Simulation summary

| Compound | Symmetry | Case | Theory | Remark | Result |
|---|---|---|---|---|---|
| Ba$_3$SnS$_4$ | #25 | - | r2SCAN | - | computed widest gap near the Fermi level 1.097 eV; computed gap between filled and empty levels 1.097 eV |
| In$_2$GaAs$_2$Sb | #1 | neutral Sb-site vacancy (next to 1 Ga and 3 In), 36-atom cell | HSE06 | - | computed widest gap near the Fermi level 0.592 eV; computed gap between filled and empty levels 0.000 eV |
| K$_2$B$_2$S$_7$ | #2 | - | r2SCAN | - | computed widest gap near the Fermi level 2.891 eV; computed gap between filled and empty levels 2.891 eV |
| Hf3TiS5Se3 | Cm | sheet, 1 layer | mBEEF | - | ionization energy 6.43 eV |
| Nb$_2$MoZn | #123 | (110) slab, 9.2 Å film | PBEsol | - | surface energy 2.38 J/m2 |
| Cu2ZnAl2 | Pmmn | (100) surface, 4.1 Å film | r2SCAN | - | surface energy 1.33 J/m2 |
| HfPtGe | #62 | neutral native Pt interstitial, 24-atom cell, from the pure elements | rev-vdW-DF2 | doubtful: it includes the strain energy of another functional's geometry | formation energy 4.63 eV |
| SnZnSe$_2$ | #186 | neutral Se-site vacancy (next to 3 Sn), 32-atom cell, from the pure elements | r²SCAN+D3(BJ) | - | formation energy 1.82 eV |
| MoZnInF$_6$ | #149 | - | HSE06 | - | computed widest gap near the Fermi level 3.756 eV; computed gap between filled and empty levels 3.756 eV; largest spin moment on one atom 2.002 μB |
| Zr$_2$Rh$_2$In | #127 | neutral antisite Rh on the In sublattice, 30-atom cell, from the pure elements | r2SCAN | doubtful | formation energy 0.45 eV |
| Co$_2$PdAu$_5$Ni$_6$ | #5 | - | PBEsol | - | net magnetic moment 0.47 μB/atom |
| BaAg$_2$GaSn | #129 | (100) slab, 9.5 Å film | HSE06 | - | work function 3.50 eV |
| LiTbSe$_2$ | #166 | - | HLE16 | - | largest spin moment on one atom 5.423 μB |
| Ca$_2$MnBr$_6$ | - | neutral Ca-site vacancy in a sheet, 27-atom cell | MS1 | - | net spin moment of the cell 13 μB; largest spin moment on one atom 4.528 μB |
| Ti$_2$SnN | #160 | (11-20) slab, 9.2 Å film | MS-B86bl | - | density of states within about 0.2 eV of the Fermi level 0.568 states/eV per atom |
| V$_6$NiPt$_3$ | #38 | - | r2SCAN | - | density 11.64 g/cm³; mean distance to the nearest neighbour 2.631 Å; lattice constant a 3.725 Å; lattice constant b 3.717 Å; lattice constant c 19.57 Å; mean distance from Ni to its 12 nearest neighbours 2.649 Å |
| CaZrV2O8 | I-4m2 | - | LDA+U | - | computed smallest direct gap 2.664 eV |
| Ca$_2$Ag$_4$Al$_5$ | #69 | neutral native Ca interstitial, 33-atom cell, from the pure elements | r2SCAN | - | formation energy 0.72 eV |
| HgPb2Br4 | C2/m | (001) surface, 21.7 Å film | PBEsol+D3 | - | ionization energy 6.58 eV |
| Zr$_2$MnRh | - | (110) slab, about 11 Å thick, with Ni for the outermost Mn | PBEsol | - | density of states within about 0.2 eV of the Fermi level 0.559 states/eV per atom |
| Ag2SnTe3 | Cc | - | r²SCAN+D3(BJ) | doubtful: it includes the strain energy of another functional's geometry | formation energy -0.13 eV/atom |
| MgZn$_2$P$_2$ | #164 | (11-20) slab, 3.9 Å film | HISS | - | ionization energy 5.63 eV |
| MgNi$_4$Ga$_3$ | #166 | - | r2SCAN | - | formation energy -0.35 eV/atom |
| Mg2ZnN2 | I4/mmm | (110) surface, 8.8 Å film | PBEsol | - | ionization energy 4.39 eV |
| CsCl-type VRu | - | Ge substitutional on vanadium, 6.25% Ge | PBEsol | - | density of states within about 0.4 eV of the Fermi level 1.427 states/eV per atom; spin polarisation near the Fermi level 4.66 %; net spin moment of the cell 1.61 μB; largest spin moment on one atom 0.397 μB |
| ordered In$_{0.25}$Ga$_{0.75}$As$_{0.5}$Sb$_{0.5}$ | #35 | neutral antisite As on the Sb sublattice, 32-atom cell, from the pure elements | r²SCAN+rVV10 | - | formation energy -0.46 eV |
| BaCo$_2$S$_3$ | #63 | As substitutional on S (4-fold site), 1 in 12 | r2SCAN | - | density of states within about 0.4 eV of the Fermi level 0.546 states/eV per atom; spin polarisation near the Fermi level -14.36 %; net spin moment of the cell 12.73 μB; largest spin moment on one atom 1.386 μB |
| rubidium aluminate | #122 | (110) slab, 4.0 Å film | WC | doubtful: it includes the strain energy of another functional's geometry | surface energy 1.27 J/m2 |
| Hf$_3$GaN$_2$ | #194 | - | HSE06 | - | density of states within about 0.4 eV of the Fermi level 0.282 states/eV per atom |
| NaCrSi$_2$O$_6$ | #15 | - | r²SCAN+rVV10 | - | computed widest gap near the Fermi level 2.905 eV; computed gap between filled and empty levels 2.905 eV |
| HfNiSi$_3$ | #65 | - | PBEsol | - | formation energy -0.62 eV/atom |
| PdZn$_8$ | #139 | neutral Zn-site vacancy (next to 2 Pd and 10 Zn), 27-atom cell | GAM | - | density of states within about 0.4 eV of the Fermi level 0.249 states/eV per atom |